Computed values

Calculations on an O atom (bonded to 1 In and 2 Ga at 1.88 to 2.17 Å) in a-InGaZnO4 obtained at a quenching rate of 270 K ps⁻¹ (defect-free, melt-quenched sample 5) with DFT-r2SCAN (remark: such values missed their lab check; a learned potential made the glass) yield a quadrupole coupling C_Q of ¹⁷O of 4.78 MHz and a field-gradient asymmetry η of 0.47.